Formula, Symmetry, Case, Theory, Result
TiGaCsO4, Pna2_1, -, HSE, V/N 19 Å³ per atom
MgCs2GeTe2Se2, P-42_1m, -, HSEsol, V/N 34 Å³ per atom
AgCuNb, P-6m2, (11-20) facet, r²SCAN, workfunction 4.8 eV
TlNaKRbF6, P-1, -, HSEsol, formation enthalpy -2.5 eV per atom
Y2(CN2)3, C2/m, -, r²SCAN, V/N 16 Å³ per atom
SnPt6Zr, Fm-3m, (331) facet, r²SCAN, surface energy σ 1.9 J/m²
Zr4C2O, C2/m, (101) facet, r²SCAN, workfunction 2.9 eV
GaNa3SiO5, Pna2_1, -, r²SCAN, B0 61 GPa
Zn3WO6, Pa-3, -, r²SCAN+rVV10, magnetization M 0.0 μB per atom
ScCu2YS4, Pm, "neutral vacant sulfur site, S-rich", r²SCAN, formation energy 3.4 eV
Mo6WTi30N39, P3, -, r²SCAN, formation enthalpy -1.6 eV per atom
WIr, Pnma, (010) surface, r²SCAN, r2SCAN molecular adsorption energy of H2O -0.85 eV